Simulation summary

Task: estimate the SevenNet-l3i5 (machine-learned potential) result for the (100) face of Al2InSb3 [C2] (13.3 Å thin film).
Answer: surface formation energy 0.38 J m⁻²

Task: estimate the TM result for a neutral V_La center (next to 1 Ge, 2 P and 3 Te) in La4GePTe2 [P2/m] (cell size N_atoms = 32).
Answer: D(E) averaged from about 0.4 eV below to about 0.4 eV above EF 0.249 states/eV per atom

Q: What does SevenNet-0 (machine-learned potential) give for ordered Fe2Ga0.5Al2.5 [P4/mmm] (remark: doubtful: it relaxed to a cell whose proportions differ from the given one's by over 8%)?
A: The frequency of the lowest Γ-point optical mode (negative values denote imaginary frequencies) is 32.87 cm-1.

Task: estimate the HISS result for the (001) surface of NaRuBi2O6 [P21/c] (4.0 Å film) (remark: not the ground state; doubtful: this k-mesh is coarse for a metal).
Answer: electron affinity 3.38 eV

Q: What does SevenNet-0 (machine-learned potential) give for a neutral F_i center in PdTlF3 [Pm-3m] (40-atom supercell, elemental reference states)?
A: The formation enthalpy is -0.86 eV.

Task: estimate the WC result for the (110) face of MoNb [Pm-3m] (11.3 Å thin film).
Answer: D(E) averaged from about 0.2 eV below to about 0.2 eV above EF 0.842 states/eV per atom

Q: What does HSE12s give for In substituting for Zn in Ba4Au3Zn [Pmm2] (1 in 4)?
A: The D(E) averaged from about 0.4 eV below to about 0.4 eV above EF is 0.658 states/eV per atom.

Q: What does PET-OMat-S (machine-learned potential) give for a neutral Zr vacancy in ZrBr2I2 [P-1] (30-atom cell, from the pure elements) (remark: doubtful: it includes the strain energy of another functional's geometry)?
A: The formation enthalpy is 6.88 eV.